Calculated properties

compound; symmetry; system; functional; result
MgZnC2N4; #166; 1 + 1 superlattice; DFT-PBEsol; static permittivity 11.7
Rb2AcYS4; #10; -; SevenNet-l3i5 (machine-learned potential); "shear modulus (Hill average) 20.24 GPa; Young's modulus (Hill average) 50.55 GPa; Poisson's ratio (Hill average) 0.249; longitudinal speed of sound in a polycrystal 3.807 km/s; transverse speed of sound in a polycrystal 2.202 km/s; elastic Debye temperature 232.7 K"
stannite-type Ag2ZnSnS4; -; +1% biaxial strain in the (001) plane; DFT-HSE06; theoretical band gap 1.37 eV
BaIr2Ru; #160; on the lattice of BaIr2Ni; MVS; "density of states within about 0.2 eV of the Fermi level 1.169 states/eV per atom; mean Fermi velocity 2.567 10⁵ m/s"